Simulation summary

Crystal  Symmetry  System  Method  Remark  Result
Ru₂CsAsP  Cmcm, no. 63  -  optB88-vdW  -  N(E) within ~0.4 eV of EF 0.528 states/eV per atom
Sn₂AuCu₂Ag  C2/c, no. 15  -  PBEsol  -  N(E) within ~0.4 eV of EF 0.335 states/eV per atom
ZrTe  P-6m2  Ag substituting for Zr, 1 in 18  r²SCAN+SOC  -  N(E) within ~0.4 eV of EF 0.367 states/eV per atom
La2InSi2  P4/mbm  Ge substituting for Si, 1 in 12  HSE06  -  N(E) within ~0.4 eV of EF 0.364 states/eV per atom
Hf2V3Rh  R-3m  neutral Rh-on-V antisite, 24-atom cell  r²SCAN+SOC  -  N(E) within ~0.4 eV of EF 0.838 states/eV per atom
Zr3Pd12In  P4/mmm  Au substituting for Pd (site 3 of 5), 1 in 24  r²SCAN  -  N(E) within ~0.4 eV of EF 0.116 states/eV per atom
IrTiSi  Pnma, no. 62  neutral iridium-on-silicon antisite defect (IrSi), 24-atom supercell  HSE06  -  N(E) within ~0.4 eV of EF 0.414 states/eV per atom
WVAs₈  C2, no. 5  -  v2-sregTM  -  N(E) within ~0.4 eV of EF 0.334 states/eV per atom
Au₅Cr  Cmmm, no. 65  neutral chromium monovacancy (VCr), 24-atom supercell  PBEsol  -  N(E) within ~0.4 eV of EF 0.408 states/eV per atom; spin polarisation near the Fermi level 6.19 %; M_tot per cell 4.484 Bohr magnetons; highest spin moment of any atom 3.686 Bohr magnetons
Mn₃CrV₄  P4/mmm, no. 123  niobium on the chromium site (Nb_Cr), 1 out of 4  r²SCAN  doubtful: the average over energy may be far from the value at the Fermi level itself, and can even change the other way  N(E) within ~0.4 eV of EF 0.537 states/eV per atom
AlInScY  P4mm, no. 99  neutral scandium-on-yttrium antisite defect (ScY), 32-atom supercell  r²SCAN+SOC  -  N(E) within ~0.4 eV of EF 0.577 states/eV per atom
V2HfTa2C5  R3m  -  HISS  -  N(E) within ~0.4 eV of EF 0.215 states/eV per atom
BiCu₂Sc₂  P4/mbm, no. 127  neutral bismuth monovacancy (VBi), 30-atom supercell  HSE06  -  N(E) within ~0.4 eV of EF 0.411 states/eV per atom
molybdenum mononitride  P6₃/mmc, no. 194  zinc on the molybdenum site (ZnMo) (site 1 of 2), x_Zn = 25%  MS-PBEl  -  N(E) within ~0.4 eV of EF 0.262 states/eV per atom
GaZnZr₄  P4/mcc, no. 124  -  HSE06  -  N(E) within ~0.4 eV of EF 0.899 states/eV per atom
ZrYSb  I4/mmm, no. 139  bismuth on the antimony site (BiSb), 1 out of 10  HSE03  -  N(E) within ~0.4 eV of EF 0.853 states/eV per atom